TM predicts that AlMnRuZr (#216) has an enthalpy of formation of -0.42 eV atom⁻¹.